First-principles data

C₁₇H₁₅N₃OS (space group P1̄, No. 2) was studied in r²SCAN+rVV10, where its energy above the convex hull equals 220 meV/atom, its cohesion energy equals 5.07 eV per atom and its calculated density equals 1.51 g/cm3.